Computed values

With r2SCAN meta-GGA, we obtain for TiFeRhAl [F-43m, cubic] a longitudinal e_max of 0.88 C/m2, a largest longitudinal piezoelectric modulus d of 3.3 pC/N, a largest shear component of the piezoelectric strain tensor of 5.7 pC/N, a magnitude of the hydrostatic piezoelectric coefficient dh of 0.0 pC/N, a maximum longitudinal g coefficient of 6.8 mV m/N and a maximum thickness-mode electromechanical coupling coefficient k_t² of 0.4 %.
With r²SCAN+rVV10 and r²SCAN, we obtain for Ba3TaAs3O [Pnma, orthorhombic] an average longitudinal optical (LO) phonon energy of 20 meV.
Calculations on n-type conduction in La3Ga5HfO14 [P321, trigonal] with HSE06 with spin–orbit coupling yield a thermopower at 900 K for a doping level of 1e+18 cm⁻³ of -527 uV/K, a thermopower at 900 K for a doping level of 1e+19 cm⁻³ of -330 uV/K and a thermopower at 900 K for a doping level of 1e+20 cm⁻³ of -151 uV/K.
Calculations on Ba3Ta2S8 [P2/m] with HSE06 with spin–orbit coupling yield an undoped thermopower S at 900 K with relaxation time inversely proportional to the DOS of -583 uV/K.